Calculated properties

## cleavage of hydrogen from surface-bound NH₃, with NH₂ and H both staying adsorbed, on Mo₅Si₃(110) terminated by silicon
rev-vdW-DF2 results
remark: this method missed its lab check
activation energy from the adsorbed reactant: 0.88 eV
transition-state energy relative to the gas-phase reactant: -0.05 eV

## the reaction N2H4* → NH2NH* + H* on Ru(10-15) precovered with 1.8 PhEt per nm², 1.69 nm² cell, PhEt: ethylbenzene
r²SCAN+rVV10//rev-vdW-DF2 results
remark: the same calculation in rev-vdW-DF2 missed its lab check on clean surfaces' barriers
activation energy from the adsorbed reactant: 0.71 eV
activation barrier for the back reaction starting from separately adsorbed products: 1.65 eV

## SiH₂Cl* dissociation to SiHCl* + H* on the Ti₅Si₃(0001) surface exposing both Si and Ti
rev-vdW-DF2 results
remark: this method missed its lab check; the program warned about an electronic state
activation energy from the adsorbed reactant: 0.37 eV

## reaction Al(C2H5)2(dmap)* → Al(C2H5)(dmap)* + C2H5* on Al/Cu-terminated η2-CuAl(001) (axes b < c < a), dmap: 1-dimethylamino-2-propoxide
r²SCAN+rVV10//rev-vdW-DF2 results
remark: the same calculation in rev-vdW-DF2 missed its lab check; the barrier may be too low, as DFT didn't follow the whole path; the barrier may be far too high, as the path may not begin at the reactant's lowest pose
activation energy from the adsorbed reactant: 0.62 eV
transition-state energy relative to the gas-phase reactant: -1.75 eV

## elementary step (CH₃)₂NNH₂* → N(CH₃)₂* + NH₂* over Rh(111) at a (Cp) precoverage of 1.9 per nm², surface cell area 1.57 nm²
r²SCAN+rVV10//rev-vdW-DF2 results
remark: the same calculation in rev-vdW-DF2 missed its lab check on clean surfaces' barriers; the slab's lower magnetic state isn't used
activation energy from the adsorbed reactant: 0.37 eV

## reaction MoO2(acac)2* → MoO2(CH3C(O)CC(CH3)O)(acac)* + H* on Mo(110) precovered with 9.1 NH per nm², 1.75 nm² cell, acac: acetylacetonate
rev-vdW-DF2 results
remark: this method missed its lab check on clean surfaces' barriers; the layer rearranges into a higher form than its reference, and a lower one may exist; the layer has a lower arrangement that the search missed
activation energy from the adsorbed reactant: 0.78 eV

## SiH₂N(CH₃)₂* → N(CH₃)₂* + SiH₂* on the Ni/Si-terminated NiSi(010) surface (b < a < c)
RPBE//rev-vdW-DF2 results
activation energy from the adsorbed reactant: 0.19 eV

## the reaction SiI3OCH(CH3)2* → CH3CH(CH3)O* + SiI3* on Si/Ti-terminated C54-TiSi2(131) (axes a < b < c)
optB88-vdW//rev-vdW-DF2 results
remark: the same calculation in rev-vdW-DF2 missed its lab check; an adsorbate has partly split; it probably has a faster way to split
activation energy from the adsorbed reactant: 0.50 eV

## the reaction Al(C2H5)3Cl* → Al(C2H5)2Cl* + C2H5* on Al-terminated Ni2Al3(10-11)
RPBE//rev-vdW-DF2 results
activation energy from the adsorbed reactant: 0.34 eV

## Si₃H₈(ads) → SiH₃SiH₂SiH₂(ads) + H(ads) on Si-terminated IrSi(011), axes b < a < c, at an Cl precoverage of 8.9 nm⁻², surface cell area 1.57 nm²
optB88-vdW//rev-vdW-DF2 results
remark: the same calculation in rev-vdW-DF2 missed its lab check on clean surfaces' barriers; the saddle has no imaginary mode on a rigid slab; DFT didn't follow the whole path
activation energy from the adsorbed reactant: 0.39 eV
activation barrier for the back reaction starting from separately adsorbed products: 1.30 eV

## formation of Rh(CH₂CHCH)(CO)₂* and H* from Rh(CH₂CHCH₂)(CO)₂* on the Al/Rh-terminated RhAl(110) slab at an initial coverage of 15.8 Rh* per nm², surface cell area 1.01 nm²
r²SCAN+rVV10//rev-vdW-DF2 results
remark: the same calculation in rev-vdW-DF2 missed its lab check on clean surfaces' barriers; it may split as it lands
activation energy from the adsorbed reactant: 0.19 eV

## reaction Co(iPr-amd)2* → Co(CH3CH(CH3)NC(CH3)NC(CH3)CH3)(iPr-amd)* + H* on Co/Si-terminated CoSi(100) precovered with 3.8 I per nm², 1.56 nm² cell, iPr-amd: N,N'-diisopropylacetamidinate
optB88-vdW//rev-vdW-DF2 results
remark: the same calculation in rev-vdW-DF2 missed its lab check on clean surfaces' barriers; the program warned about an electronic state; the search may have missed a lower arrangement of the layer
activation energy from the adsorbed reactant: 0.80 eV